Calculated properties

formula; symmetry; theory; remark; highest zone-center phonon [cm⁻¹]
Mg₃Se₄Sn; No. 65; PBEsol; without LO-TO splitting; 276